[r²SCAN+rVV10] NaSbO3 (Fd-3m): density = 4.77 g/cm³, energy above competing phases = 43 meV/atom, cohesive energy = 4.29 eV/atom [expt.: NaSbO3 (brizziite, R-3): density 4.82 g/cm³ (specific gravity)]
[r²SCAN+U] Ca2MnPoO6 (P2_1/m, no. 11): net moment = 0.00 μB per atom
[DFT (r2SCAN)] Na3Fe4Sb4 (I4mm, no. 107): energy of formation = -0.13 eV per atom
[r²SCAN+U] sodium manganese trichloride (Pnma, no. 62): density = 2.77 g/cm³, energy above competing phases = 13 meV/atom [expt.: NaMnCl3 (ilmenite type, R-3): density 2.62 g/cm³ (293 K, immersion in toluene)]
[DFT (r2SCAN)] Tl4(OCN)Cl3 (P4mm, no. 99): energy of formation = -0.91 eV per atom
[r²SCAN+U] BaMnO2 (Cmce): density = 5.59 g/cm³, energy above competing phases = 26 meV/atom
[r²SCAN+U] Fr5Co2O7 (Fmmm, no. 69): density = 5.90 g/cm³
[DFT (LDA)] RbBiO3 (P3, no. 143), compare: structure: volume in LDA = 17.83 Å³ per atom, formation energy in LDA = -1.386 eV per atom
[r²SCAN+rVV10] vanadium diarsenide (Immm, no. 71): density = 6.89 g/cm³, energy above competing phases = 99 meV/atom, cohesive energy = 4.05 eV/atom, states at Fermi level = 0.16 per eV per atom
[DFT-PBE] MnAu2 (Cmmm, no. 65): volume = 17.8 Å³ per atom
[r²SCAN+U] LiCrO(SO4) (C2/c): largest atomic moment = 2.25 μB, magnetisation = 0.00 T, lead of parallel spins over the best other order = -42.2 meV per magnetic atom
[DFT (r2SCAN)] Th3NiSi (Pmc2_1, no. 26): volume = 24.7 Å³ per atom